Calculated properties

When Ca on Ga's site next to F on O's site in β-Ga2O3 [C2/m] (in its lowest form at each charge) is calculated with DFT-HSE06 (remark: the supercell may bias an open shell's anisotropy; not checked against measurements), the Fermi level above E$_V$ at which the stable charge state changes between +1 and 0, for a hydrostatic volume change of -1.5% is 0.450 eV, the Fermi level above E$_V$ at which the stable charge state changes between +1 and 0, for a hydrostatic volume change of +1.5% is 0.482 eV, the thermodynamic transition level ε(+1/0) relative to the valence band maximum under +2% biaxial strain in the (001) plane is 0.376 eV, the defect level E(+1/0) − E$_v$, uniaxially stressed along [100] to -1% strain is 0.464 eV and the defect level E(+1/0) − E$_v$, uniaxially stressed along [100] to +1% strain is 0.458 eV.